Calculated properties

GaN in the NaCl (B1) structure containing 4.17% magnesium and 4.17% titanium on the metal sites, zero stress, one Ga$_{44}$Mg$_2$Ti$_2$N$_{48}$ special quasirandom structure (SQS) by HSE06 on r²SCAN+rVV10 geometries (remark: not checked against measurements) => highest filled level relative to the wurtzite phase's (aligned at the anions) 0.20 eV, lowest empty level relative to the wurtzite phase's (aligned at the anions) -1.04 eV
rock salt Al0.75Sc0.25N with Si on 18.8% of the cation sites and compensating vacancies on 6.25% of the cation sites, stress-free, one quasi-random Al24Sc12Si9N48 cell by HSE06 on r²SCAN+rVV10 geometries (remark: not checked against measurements) => highest filled level relative to the wurtzite phase's (aligned at the anions) 0.46 eV, lowest empty level relative to the wurtzite phase's (aligned at the anions) -0.93 eV
zb-Al$_{0.75}$Sc$_{0.25}$N:Ga with Ga on 50% of cation sites, zero stress, one Ga$_{24}$Sc$_{12}$Al$_{12}$N$_{48}$ special quasirandom structure (SQS) by HSE06 on r²SCAN+rVV10 geometries (remark: not checked against measurements) => highest filled level relative to the wurtzite phase's (aligned at the anions) -0.20 eV, lowest empty level relative to the wurtzite phase's (aligned at the anions) -0.19 eV
GaN in the flat-layer P6_3/mmc-type hexagonal structure (planarity imposed), 16.7% of cation sites occupied by Er, zero stress, one Ga$_{40}$Er$_8$N$_{48}$ special quasirandom structure (SQS) by HSE06 on r²SCAN+rVV10 geometries (remark: not checked against measurements; 4f levels left out) => highest filled level relative to the wurtzite phase's (aligned at the anions) 0.72 eV, lowest empty level relative to the wurtzite phase's (aligned at the anions) -0.12 eV
GaN in the NaCl (B1) structure containing 4.17% zinc and 4.17% zirconium on the metal sites, zero stress, one Ga$_{44}$Zn$_2$Zr$_2$N$_{48}$ special quasirandom structure (SQS) by HSE06 on r²SCAN+rVV10 geometries (remark: not checked against measurements) => highest filled level relative to the wurtzite phase's (aligned at the anions) 0.21 eV, lowest empty level relative to the wurtzite phase's (aligned at the anions) -1.08 eV
layered hexagonal AlN with Si donors on 12.5% of the cation sublattice and compensating metal-site vacancies on 4.17% of it, flat layers imposed, zero stress, one Al$_{40}$Si$_6$N$_{48}$ special quasirandom structure (SQS) by HSE06 on r²SCAN+rVV10 geometries (remark: not checked against measurements) => highest filled level relative to the wurtzite phase's (aligned at the anions) -0.13 eV, lowest empty level relative to the wurtzite phase's (aligned at the anions) 0.20 eV
AlN in the NaCl (B1) structure containing 16.7% boron on the metal sites, zero stress, one Al$_{40}$B$_8$N$_{48}$ special quasirandom structure (SQS) by HSE06 on r²SCAN+rVV10 geometries (remark: not checked against measurements) => highest filled level relative to the wurtzite phase's (aligned at the anions) -0.05 eV, lowest empty level relative to the wurtzite phase's (aligned at the anions) -0.14 eV
zb-AlN:Sc with Sc on 50% of cation sites, zero stress, one Al$_{24}$Sc$_{24}$N$_{48}$ special quasirandom structure (SQS) by HSE06 on r²SCAN+rVV10 geometries (remark: not checked against measurements) => highest filled level relative to the wurtzite phase's (aligned at the anions) -0.15 eV, lowest empty level relative to the wurtzite phase's (aligned at the anions) -0.64 eV
Zn-Ti codoped zincblende AlN with 25% and 25% of the cations replaced, respectively, zero stress, one Al$_{24}$Zn$_{12}$Ti$_{12}$N$_{48}$ special quasirandom structure (SQS) by HSE06 on r²SCAN+rVV10 geometries (remark: not checked against measurements) => highest filled level relative to the wurtzite phase's (aligned at the anions) -0.02 eV, lowest empty level relative to the wurtzite phase's (aligned at the anions) -0.27 eV
Al$_{0.67}$Sc$_{0.33}$N in the flat-layer P6_3/mmc-type hexagonal structure (planarity imposed), 25% of cation sites occupied by Ga, zero stress, one Al$_{20}$Sc$_{16}$Ga$_{12}$N$_{48}$ special quasirandom structure (SQS) by HSE06 on r²SCAN+rVV10 geometries (remark: not checked against measurements) => highest filled level relative to the wurtzite phase's (aligned at the anions) 1.17 eV, lowest empty level relative to the wurtzite phase's (aligned at the anions) -0.42 eV
sphalerite-type Al$_{0.75}$Sc$_{0.25}$N with 4.17% Zn occupancy of the cation sites and 4.17% O occupancy of the anion sites, zero stress, one Al$_{34}$Sc$_{12}$Zn$_2$N$_{46}$O$_2$ special quasirandom structure (SQS) by HSE06 on r²SCAN+rVV10 geometries (remark: not checked against measurements) => highest filled level relative to the wurtzite phase's (aligned at the anions) -0.23 eV, lowest empty level relative to the wurtzite phase's (aligned at the anions) -0.81 eV
layered hexagonal GaN with Zr donors on 6.25% of the cation sublattice and compensating metal-site vacancies on 2.08% of it, flat layers imposed, zero stress, one Ga$_{44}$Zr$_3$N$_{48}$ special quasirandom structure (SQS) by HSE06 on r²SCAN+rVV10 geometries (remark: not checked against measurements) => highest filled level relative to the wurtzite phase's (aligned at the anions) -0.42 eV, lowest empty level relative to the wurtzite phase's (aligned at the anions) -0.04 eV
Sr-Zr codoped zincblende GaN with 8.33% and 8.33% of the cations replaced, respectively, zero stress, one Ga$_{40}$Sr$_4$Zr$_4$N$_{48}$ special quasirandom structure (SQS) by HSE06 on r²SCAN+rVV10 geometries (remark: not checked against measurements) => highest filled level relative to the wurtzite phase's (aligned at the anions) 0.02 eV, lowest empty level relative to the wurtzite phase's (aligned at the anions) -0.09 eV
GaN in the flat-layer P6_3/mmc-type hexagonal structure (planarity imposed), 8.33% of cation sites occupied by Sc, zero stress, one Ga$_{44}$Sc$_4$N$_{48}$ special quasirandom structure (SQS) by HSE06 on r²SCAN+rVV10 geometries (remark: not checked against measurements) => highest filled level relative to the wurtzite phase's (aligned at the anions) 0.65 eV, lowest empty level relative to the wurtzite phase's (aligned at the anions) 0.00 eV
layered hexagonal (held flat) GaN with Sc on 29.2% of the cation sites, stress-free, one quasi-random Ga34Sc14N48 cell by HSE06 on r²SCAN+rVV10 geometries (remark: not checked against measurements) => highest filled level relative to the wurtzite phase's (aligned at the anions) 0.85 eV, lowest empty level relative to the wurtzite phase's (aligned at the anions) -0.03 eV
ZnO in the NaCl (B1) structure containing 4.17% calcium on the metal sites, zero stress, one Zn$_{46}$Ca$_2$O$_{48}$ special quasirandom structure (SQS) by HSE06 on r²SCAN+rVV10 geometries (remark: not checked against measurements) => highest filled level relative to the wurtzite phase's (aligned at the anions) 0.02 eV, lowest empty level relative to the wurtzite phase's (aligned at the anions) 0.25 eV